Computed values

Formula & Space group & Case & experiment & Theory & Result \\
\hline
Ba2FeTaO6 & P4/mmm, #123 & N on the O site (next to 1 Ta), 16.7% N substitution & - & AM05 & cell spin magnetic moment 3.528 μ_B; maximum site-projected spin moment 2.716 μ_B \\
ferroelectric LiNbO3 & - & - & bulk modulus = 112 GPa & PBEsol & bulk modulus B 116 GPa \\
MnCoPtNi & Pmm2, #25 & - & - & SevenNet-0 (machine-learned potential) & E_form -0.07 eV per atom \\
spinel CdIn2O4 & - & - & - & HSE06@PBE & computed energy band gap 2.28 eV \\
TaVN & P4/nmm & neutral Ta vacancy, 24-atom cell, from the pure elements & - & PET-OMAD-S (machine-learned potential) & E_f 3.09 eV \\
WGeSi & I4mm & (100) surface, 4.9 Å film & - & PBE & work function Φ 4.78 eV \\
wurtzite AlAs & P6_3mc, #186 & (11-20) slab, thickness t = 6.0 Å & AlAs (F-43m): ionisation energy = 6 eV & r²SCAN+D3(BJ) & valence band maximum below the vacuum level 5.70 eV \\
Sc2SeTe2 & P-6m2 & (11-20) surface, 4.4 Å film & - & PBEsol & valence band maximum below the vacuum level 5.03 eV \\